At the HSE06@PBE level, the (110) surface of rock-salt BaSe (space group Fm-3m) (18.9 Å film) shows an ionization potential of 4.5 eV. Measurements on BaSe (cubic, Fm-3m) find an ionisation energy of 4.7 eV (298 K, photoelectric threshold).
At the PBEsol level, a neutral La vacancy in double perovskite La2CrFeO6 (space group R-3) (30-atom cell) shows a mean outward shift of the defect site's first shell of neighbours of 0.187 Å and a largest shift of a host atom of 0.193 Å.
At the LDA level, tetragonal CN3Nb3Ta (space group No. 99) shows a volume of 10 Å³/atom.
At the r2SCAN+rVV10 level, orthorhombic BN (space group No. 42) shows an electron effective mass of 0.46 m_e.
At the vdW-DF-cx level, the (110) surface plane of vacancy-ordered double perovskite Cl6Cs2Sn (space group No. 225) (11.0-Å-thick slab) (remark: doubtful: it includes the strain energy of another functional's geometry) shows a surface energy of 0.2 J/m2.
According to PBE, triclinic NbSe8TaTiV (space group No. 2) (remark: doubtful: it includes the strain energy of another functional's geometry) has a formation energy of -0.7 eV/atom.
According to r2SCAN+D3(BJ), a neutral Y interstitial in YNbO4 (space group P2/c) (24-atom cell, from the pure elements) (remark: doubtful: it includes the strain energy of another functional's geometry) has a formation energy of 3.1 eV.
According to SevenNet-l3i5 (machine-learned potential), a neutral O vacancy (V_O) (site 1 of 6) in monoclinic ordered Ga0.5Al1.5O3 (space group No. 8) (relative to the pure elements, supercell of 30 atoms) has a formation energy of 5.2 eV.